BiGa2S4 (space group P4/nnc) was studied in DFT-r2SCAN, where its static permittivity equals 14.6.